Ca5SrO6 (No. 12) (temperature: 600, mass of: Sr, mass: 40.1) was studied in Boltzmann equation in the hybrid HSE06, with Sr's mass set to 40.1, where its share of the heat-carrying phonons' scattering that is by four-phonon collisions at 600 K by the Boltzmann equation in HSE06, with one element's mass changed equals 17.6 %, its free path beyond which half of the heat is carried at 600 K by the Boltzmann equation in HSE06, with one element's mass changed equals 13.0 nm, its lattice thermal conductivity along a at 600 K by the Boltzmann equation in HSE06, with one element's mass changed equals 5.89 W/(m K), its lattice thermal conductivity along b at 600 K by the Boltzmann equation in HSE06, with one element's mass changed equals 5.28 W/(m K) and its lattice thermal conductivity along c at 600 K by the Boltzmann equation in HSE06, with one element's mass changed equals 6.06 W/(m K).